First-principles data

[r2SCAN ΔSCF on r2SCAN+rVV10 geometries] pristine Rh(111), surface Rh atom (bonded to 9 Rh, and to Cl and Ta of the adsorbate; 0.1 Å above the adsorbate-free surface's top heavy atom; one of 2 alike) beside the adsorbed product of the step TaCl5 → TaCl4* + Cl*, coverage 1.01 per nm² (remark: its lab check passed, but had no case like this; the product may have lower forms): Rh 3d5/2 binding energy (referenced to the Fermi level, calibrated to one measured line) = 306.95 eV, Rh 3d5/2 chemical shift referenced to the substrate's own Rh 3d5/2 line = -0.27 eV, Rh 3d5/2 BE shift from the substrate line (initial-state part only) = -0.37 eV, final-state (screening) contribution to the Rh 3d5/2 binding energy shift from the substrate line = 0.10 eV